| crystal | symmetry | case | theory | volume [Å³/atom] |
|---|---|---|---|---|
| In6HfS8 | Fm-3m | - | r2SCAN+rVV10 | 22.8 |
| Be4B6O12Se | I-43m | - | r²SCAN | 8.1 |
| BaSn7S8 | Cm | - | r²SCAN | 26.7 |
| MoPd3Pt3 | P63/m | - | r²SCAN | 15.1 |
| Ba2SbF7 | P21/c | - | r2SCAN+rVV10 | 16.1 |
| CuGeP2 | Pmc21 | - | r²SCAN | 18.5 |
| Cu8Si29Se11 | Pmm2 | - | r²SCAN | 20.3 |
| HfAl4C4 | P63mc | - | r²SCAN | 11.7 |
| RbTlCdSe3 | Cmcm | - | r2SCAN+rVV10 | 29.5 |
| CoRh3O6 | R3 | - | r²SCAN | 10.0 |
| CoNiPt | Cmcm | - | r²SCAN | 12.5 |
| ThRu4P12 | Im-3 | non-spin-polarized | r²SCAN | 15.5 |
| AgCu3Pd2O6 | Pmna | - | r²SCAN | 11.9 |
| Ti2PTe2 | R-3m | - | optB86b-vdW | 21.7 |
| WTe | P63/m | - | r2SCAN+rVV10 | 27.3 |
| Eu2Ag6Zn3In8 | R-3m | - | r²SCAN | 21.1 |